{"formula": "trigonal IrCu₂", "sg": "P3̄m1", "xc": "PBEsol", "average DOS within approximately ±0.2 eV of the Fermi level [states/eV per atom]": 0.698, "average v_F [10⁵ m/s]": 4.229, "G_H [GPa]": 97.56, "Young's modulus E in the Hill approximation [GPa]": 256.9, "stiffness matrix element C11 [GPa]": 423.2, "stiffness matrix element C12 [GPa]": 176.0}
{"formula": "hexagonal Li₆InSn", "sg": "P6̄m2", "xc": "HSE06", "remark": "doubtful: it includes the strain energy of another functional's geometry", "E_f [eV atom⁻¹]": -0.28}
{"formula": "hexagonal CaAg₂Sn₃", "sg": "P6/mmm", "xc": "BLYP", "E_f [eV atom⁻¹]": -0.03}
{"formula": "Nb3C2", "sg": "R3m", "xc": "PBEsol", "stiffness matrix element C33 [GPa]": 418.0, "stiffness matrix element C44 [GPa]": 67.66, "directionally averaged bare plasma frequency [eV]": 4.254, "ħω_p,ab [eV]": 4.511, "c-axis Drude plasma frequency [eV]": 3.685, "ρ × λ (directional average) [10⁻¹⁶ Ω m²]": 12.32}
{"formula": "trigonal ZrTa₂Rh₉", "sg": "P3̄m1", "case": "uniaxially strained by -2% along [112̄0]", "xc": "r2SCAN+SOC", "average DOS within approximately ±0.4 eV of the Fermi level [states/eV per atom]": 0.628}
{"formula": "Pd2AgZn", "sg": "P4/mmm", "xc": "r2SCAN+D3(BJ)-ATM", "mean atomic volume [Å³ per atom]": 14.8}
{"formula": "rhombohedral BaClBr", "sg": "R3̄m", "xc": "LDA", "mean atomic volume [Å³ per atom]": 32.8}
{"formula": "tetragonal Hg₂AgInSe₄", "sg": "I4̄2m", "xc": "HSE06", "calculated minimum vertical band gap [eV]": 0.339}
{"formula": "RhIn2", "sg": "Fm-3m", "xc": "HSE06", "average v_F [10⁵ m/s]": 10.67}
{"formula": "cubic Tl₄SbBi₃", "sg": "P4̄3m", "xc": "PET-OMAD-S (machine-learned potential)", "mean atomic volume [Å³ per atom]": 39.1}
{"formula": "trigonal Ni₂AlSi₂", "sg": "P3̄m1", "xc": "HSE06", "average DOS within approximately ±0.2 eV of the Fermi level [states/eV per atom]": 0.199}
{"formula": "Ga5Al3Sb2As6", "sg": "Amm2", "xc": "HSE06", "calculated band gap E_g [eV]": 1.19}
{"formula": "orthorhombic AlBNP", "sg": "Pmm2", "xc": "PBEsol", "remark": "without LO-TO splitting", "highest optical phonon frequency at Γ [1/cm]": 802}
{"formula": "GeSnS2Se2", "sg": "Pm", "xc": "r2SCAN+rVV10", "min. optical phonon freq. at Γ (imag. as negative) [1/cm]": 80.61}
{"formula": "orthorhombic ScPdAg", "sg": "Cmcm", "case": "in the unit cell of ScPdZn", "xc": "r2SCAN", "average nearest-neighbor distance [angstrom]": 2.676, "Ag-site bond length averaged over the 12 nearest neighbours [angstrom]": 2.891}
{"formula": "orthorhombic ZrNbAl₆", "sg": "Cmmm", "xc": "PBEsol", "calculated band gap E_g [eV]": 0.00}